| crystal | symmetry | system | theory | result |
|---|---|---|---|---|
| ordered CuAlS1.5Se0.5 | No. 5 | substitutional Co on the Cu site (Co_Cu), 1/8 substitution | PBEsol+DMFT | largest long-lived d-shell local moment in the paramagnetic state 1.883 μB; max. instantaneous d moment 1.957 μB |
| MnPd2Ga | - | (100) film, about 8 Å thick ({110} on the underlying tetragonal axes), with Al for the outermost Ga | PBEsol+DMFT | largest long-lived d-shell local moment in the paramagnetic state 4.097 μB; max. instantaneous d moment 4.156 μB |
| grossite (Al4CaO7) | - | substitutional Fe on the Al site (Fe_Al) (site 2 of 2), 1/16 substitution | PBEsol+DMFT | largest long-lived d-shell local moment in the paramagnetic state 4.678 μB; max. instantaneous d moment 4.708 μB |
| FeMnB2 | No. 109 | - | PBEsol+DMFT | largest long-lived d-shell local moment in the paramagnetic state 1.165 μB; max. instantaneous d moment 2.178 μB; quasiparticle mass renormalization 2.682 |
| Ti2Cu3Al | Cmmm | - | PBEsol+DMFT | largest long-lived d-shell local moment in the paramagnetic state 0.479 μB; max. instantaneous d moment 1.720 μB; quasiparticle mass renormalization 1.401 |
| ZrMnPt2 | - | (100) film, about 8 Å thick | PBEsol+DMFT | largest long-lived d-shell local moment in the paramagnetic state 3.818 μB; max. instantaneous d moment 3.912 μB |
| Al2V3Ti5N6 | No. 156 | - | PBEsol+DMFT | largest long-lived d-shell local moment in the paramagnetic state 0.874 μB; max. instantaneous d moment 1.955 μB |
| AgCo4MnSe8 | F-43m | - | PBEsol+DMFT | largest long-lived d-shell local moment in the paramagnetic state 4.045 μB; max. instantaneous d moment 4.144 μB |